Calculated properties

Within r2SCAN ΔSCF on r2SCAN+rVV10 geometries, a surface O atom (bonded to Hf, and to Ge of the adsorbate; 0.6 Å above the adsorbate-free surface's top heavy atom) beside reacted GeH4 (split into GeH3 (on O) and H (on Hf)) on clean (001)-oriented monoclinic HfO2 surface (0.95 nm⁻² coverage) (remark: its lab check passed, but had no case like this; the surface is metastable, as it has a lower form; other products may be lower) is found to have an EB(O 1s) (adsorbate-free surface E_vac = 0, calibrated to one experimental line) of 536.21 eV, an oxygen 1s core-electron binding energy shift (ΔCEBE) from the same level in the substrate of 0.16 eV, an initial-state contribution to the O 1s core-level shift relative to the substrate peak of -0.25 eV and a final-state (screening) contribution to the O 1s binding energy shift from the substrate line of 0.41 eV.